First-principles data

[r2SCAN] m-ZrO2, Re_Zr center, total spin moment of 2 μB in the -1 charge state and 1 μB in the -2 charge state, with a metastable structure in the -1 charge state (remark: one charge is never the lowest (negative U); the spin is unsure; from an extrapolated curve; such values missed their lab check): relaxation energy (charge -2, from the geometry of charge -1) = 0.73 eV, Huang Rhys factor (charge -2, from the geometry of charge -1) = 23
[PBEsol ΔSCF on r2SCAN+rVV10 geometries] pristine copper (111) substrate, Br atom (bonded to 3 Cu of the surface) of reacted HBr (split into Br (on Cu) and H (on Cu)), adsorbed at a surface density of 1.14 × 10¹⁴ per cm² (remark: not checked against measurements; other products may be lower): core-level Br 3d5/2 binding-energy shift (relative to Br bonded to H in gaseous HBr, after adding the adsorbate-free surface's work function) = -3.65 eV
[r2SCAN + a Boltzmann size-effect model] TiNi2Cu in #59, (111) surface on top, current in-plane and orthogonal to [10-1], single-crystal, purely diffuse surfaces, a the shorter of the a and b axes (remark: not checked against measurements; its bulk resistivity comes from a calculation that missed its lab check): square-wire resistivity at 295 K (5 nm wide) = 36.9 μΩ cm, square-wire resistivity at 295 K (10 nm wide) = 25.4 μΩ cm, square-wire resistivity at 295 K (20 nm wide) = 19.6 μΩ cm
[LDA] wurtzite Al0.67Sc0.33N with Ga on 33.3% of the cation sites, stress-free, one quasi-random Sc16Al16Ga16N48 cell: static permittivity perpendicular to c (at fixed strain) = 10.37, static permittivity along c (at fixed strain) = 13.46